the reaction Mo(CH2CHCHCH2)(CH2CHCCH2)* → Mo(CH2CHCHCH2)* + CH2CHCCH2* on Mo(110) precovered with 8.0 O per nm², 1.12 nm² cell by rev-vdW-DF2 (remark: the layer rearranges into a higher form than its reference, and a lower one may exist; DFT didn't follow the whole path) → Mo-C distance in the transition state (breaking bond) 3.16 Å, magnitude of the transition state's imaginary frequency (rigid slab) 19 cm-1, net Bader charge on the adsorbate in the transition state -0.56 e, zero-point correction to the forward barrier 0.03 eV